Calculated properties

At the CCSD(T)//PBE0-D3(BJ) level, the gas-phase reaction Ir(C5Me5)(chd) + H2 → IrH(chd) + C5Me5H (chd: 1,3-cyclohexadiene) (remark: not checked against measurements) shows a ΔH(298 K) of reaction of 264.2 kJ/mol.
At the r2SCAN-D4//PBE0-D3(BJ) level, the gas-phase reaction BH2Ph → BH + C6H6 (remark: not checked against measurements; the program warned about an electronic state) shows a ΔH(298 K) of reaction of 401.5 kJ/mol.
At the PW6B95-D3(BJ)//ωB97X-D3(BJ) level, the ligand redistribution MoOCl4(g) + AlH3(g) → MoH(O)Cl3(g) + AlH2Cl(g) (remark: not checked against measurements) shows a molar reaction enthalpy ΔrH at T = 298 K of -107.9 kJ/mol.
According to CCSD(T)//ωB97X-D3(BJ), the gas-phase reaction TiI4 + HCOOH → Ti(HCOO)I3 + HI (remark: the same calculation in ωB97M-V missed its lab check on transition metals' reaction enthalpies) has a molar reaction enthalpy ΔrH at T = 298 K of 17.5 kJ/mol.
At the ωB97M(2)//PBE0-D3(BJ) level, the gas-phase reaction SiPh(OMe)3 + HF → SiF(OMe)3 + C6H6 (remark: not checked against measurements) shows a ΔH(298 K) of reaction of -140.5 kJ/mol.
According to ωB97M-V//ωB97X-D3(BJ), the gas-phase reaction Si(CH3)3(OCH3) + cyclo[OSiH2OSiH2] → Si(CH3)3(OSiH2OSiH2OCH3) (second reactant: a molecular model of a siloxane ring of two Si; surface modeled: silica) (remark: not checked against measurements) has a molar reaction enthalpy ΔrH at T = 298 K of -154.0 kJ/mol, a ΔGr at 1 bar and 100 °C of -98.6 kJ/mol, a ΔGr at 1 bar and 200 °C of -82.3 kJ/mol, a ΔGr at 1 bar and 300 °C of -65.9 kJ/mol and a ΔGr at 1 bar and 400 °C of -49.6 kJ/mol.
According to RPBE//PBE0-D3(BJ), the gas-phase reaction SiH2(CH3)2 → C2H6 + SiH2 (remark: not checked against measurements) has an enthalpy change for the reaction at 298 K of 251.3 kJ/mol.
At the ωB97M-V//ωB97X-D3(BJ) level, the ligand redistribution SnCl2(g) + BH3(g) → SnHCl(g) + BH2Cl(g) (remark: not checked against measurements) shows a molar reaction enthalpy ΔrH at T = 298 K of 47.7 kJ/mol, a ΔGr at 1 bar and 100 °C of 42.1 kJ/mol, a ΔGr at 1 bar and 200 °C of 40.6 kJ/mol, a ΔGr at 1 bar and 300 °C of 39.1 kJ/mol and a ΔGr at 1 bar and 400 °C of 37.5 kJ/mol.
At the RPBE//PBE0-D3(BJ) level, the gas-phase reaction Ir(MeCp)(chd) → Ir(cyclo[CH2CHCHCHCHCH])(MeCp) + H (chd: 1,3-cyclohexadiene) (remark: not checked against measurements) shows an enthalpy change for the reaction at 298 K of 341.1 kJ/mol.
According to CCSD(T)//PBE0-D3(BJ), the gas-phase reaction MgBr2 + H2O → MgBr(OH) + HBr (remark: not checked against measurements) has a ΔH(298 K) of reaction of 76.9 kJ/mol.
At the PBE0-D3(BJ)//ωB97X-D3(BJ) level, the gas-phase reaction MoOCl4 + Si(OOH)(OSiH3)3 → Mo(OOSi(OSiH3)3)(OH)Cl4 (second reactant: a molecular model of a hydroperoxide; surface modeled: silica) (remark: not checked against measurements) shows a molar reaction enthalpy ΔrH at T = 298 K of 13.1 kJ/mol.
According to r2SCAN-D4//PBE0-D3(BJ), the gas-phase reaction Zn(OEt)2 → Zn(OH)(OEt) + C2H4 (remark: not checked against measurements) has a ΔH(298 K) of reaction of 57.8 kJ/mol.